Computed values

| Crystal | Space group | System | Theory | Remark | Substitutional energy [eV] |
|---|---|---|---|---|---|
| tetragonal TiMnGa4 | P4/mmm | Nb atom occupying a Ti lattice site, 1 in 4 | vdW-DF-C09 | doubtful: it includes the strain energy of another functional's geometry | 0.83 |